Calculated properties

PBE run on TiNbB2 [Pmn21], (100) surface, 4.6 Å film finished: average nearest-neighbor distance = 2.041 Å, film thickness t from the outermost nuclear positions = 3.098 Å, shortest nearest-neighbor distance = 1.746 Å
PBE run on rhombohedral BiLi5 (10-10) [R32], film thickness 4.5 Å finished: workfunction = 2.88 eV
WC run on Ru (0001), film thickness 17.2 Å finished: density of states within about 0.2 eV of the Fermi energy = 1.012 states/eV per atom
PET-OMAD-S (machine-learned potential) run on trigonal ordered Mg0.5Zn0.5Se [P3m1] finished: lowest Γ-point phonon frequency excluding acoustic modes (imaginary reported as negative) = 47.36 cm⁻¹
SevenNet-0 (machine-learned potential) run on hexagonal InNbScC [P63mc] finished: lowest Γ-point phonon frequency excluding acoustic modes (imaginary reported as negative) = 40.46 cm⁻¹
LDA run on GeBi2Te4, tellurium-site bromine (BrTe) (3-fold site) in a sheet, 1 in every 16 substituted (remark: doubtful) finished: workfunction = 4.30 eV
PET-OMat-S (machine-learned potential) run on orthorhombic CuNiCo [Imm2] finished: volume per atom = 11.1 A^3/atom
PBE run on tetragonal Zr2HfN3 (110) [I4/mmm], film thickness 4.6 Å finished: density of states within about 0.2 eV of the Fermi energy = 0.470 states/eV per atom
vdW-DF-cx run on orthorhombic La2OSe2 [Pnma] (remark: doubtful: it includes the strain energy of another functional's geometry) finished: formation energy from the elements = -2.69 eV per atom
r2SCAN run on hexagonal Ti (10-10) [P6/mmm], film thickness 9.0 Å finished: workfunction = 3.60 eV [lab value: Ti (hcp, P63/mmc): work function 4.33 eV]
r2SCAN run on trigonal AlZnSrSi2 [P3m1] finished: density of states within about 0.2 eV of the Fermi energy = 0.355 states/eV per atom
LDA run on Ti2CN [Amm2], neutral N vacancy (site 3 of 3), 24-atom cell, from the pure elements (remark: doubtful: it includes the strain energy of another functional's geometry) finished: formation energy = 3.66 eV
PBEsol run on monoclinic Cu3Ni [C2/m] finished: lattice parameter a = 8.289 Å, b lattice parameter = 2.504 Å, lattice parameter c = 4.326 Å, ρ = 9.372 g/cm³, average nearest-neighbor distance = 2.487 Å, conventional unit-cell parameter β = 100.2 °
PBE run on cuprostibite (Cu2Sb), (100) slab, film thickness 10.1 Å finished: workfunction = 4.54 eV
LDA run on Janus PtSSe [P3m1], sheet, 1 layer finished: formation energy from the elements = -0.38 eV per atom
PET-OMat-S (machine-learned potential) run on tetragonal NiCo2RuSi8 [P4/mmm], cobalt-site gold (AuCo), 1 in every 4 substituted finished: substitutional energy = 1.62 eV
PBEsol run on rhombohedral ZnK2S2O6 [R-3m] (remark: doubtful) finished: hole effective mass (harmonic mean over directions) = 6.336 mₑ
PBE run on monoclinic W2VGe3Si3 [Cm], silicon-site arsenic (As_{Si}) (next to 2 Ge, 3 Si, 2 V and 3 W), 1 in every 9 substituted finished: density of states within about 0.4 eV of the Fermi energy = 0.283 states/eV per atom
r²SCAN+rVV10 run on trigonal ordered SnS1.5Se0.5 [P3m1], sulfur-site phosphorus (PS) (site 1 of 3), 1 in every 12 substituted (remark: doubtful: the moment doesn't fit the electron count, so bands are partly filled on this k-mesh) finished: total magnetic moment per cell = 0.580 Bohr magnetons, largest single-site spin moment (m_max) = 0.161 Bohr magnetons
PBE run on MoNb, (010)-oriented slab, ~9 Å thick ({110} of the parent cubic lattice), outermost Mo replaced by Ti finished: average nearest-neighbor distance = 2.760 Å, separation of the outermost nuclei along the surface normal = 6.947 Å, distance from a substituted site to the nearest host atom in the film = 2.735 Å
r²SCAN+D3(BJ) run on TaWSe4 [P-3m1], Cl substituting for Se (site 4 of 4), 1 in 24 finished: substitutional energy = -0.95 eV
PBEsol run on tetragonal ZnSnMg2O4 (110) [I4mm], film thickness 8.7 Å finished: ionization energy = 4.97 eV
LAK run on MgCu4Sn [F-43m] finished: density of states within about 0.4 eV of the Fermi energy = 0.183 states/eV per atom
PBEsol run on GaAl3N4 [P-42m], neutral Ga vacancy, under -3% of biaxial strain in the (001) plane, 32-atom cell finished: average outward relaxation of the first-neighbor shell around the defect = 0.123 Å, maximum displacement of a host atom from its unrelaxed position = 0.125 Å
PBEsol run on α-SnO [P4/nmm] (remark: doubtful: it includes the strain energy of another functional's geometry) finished: formation energy from the elements = -1.34 eV per atom [lab value: formation enthalpy -1.48 eV/atom (tetragonal)]
PBEsol run on orthorhombic Mn2ScS3 [Immm] finished: volume per atom = 16.5 A^3/atom
r2SCAN run on tetragonal NiRhAs (100) [P4/nmm], film thickness 3.6 Å finished: density of states within about 0.2 eV of the Fermi energy = 0.730 states/eV per atom
LDA run on orthorhombic Al8AsPSb6 [Amm2] finished: conduction-band effective mass = 0.14 mₑ
PBE run on tetragonal TiZrSr2O6 (100) [I4/m], film thickness 8.4 Å finished: electron affinity = 2.75 eV
revPBE run on B1 ScN (001), film thickness 11.2 Å (remark: doubtful: it includes the strain energy of another functional's geometry) finished: surface energy = 0.99 J/m^2
rVV10 run on orthorhombic PdSe2 [Pbca], selenium-site arsenic (AsSe), 1 in every 16 substituted finished: substitutional energy = -0.24 eV
PBE run on tetragonal NbTaHfC3 [I4mm] finished: density of states within about 0.2 eV of the Fermi energy = 0.320 states/eV per atom, arithmetic mean of the Voigt and Reuss shear moduli = 204.8 GPa, E_Hill = 496.6 GPa, single-crystal elastic constant C11 = 543.8 GPa, single-crystal elastic constant C12 = 203.3 GPa, single-crystal elastic constant C13 = 115.3 GPa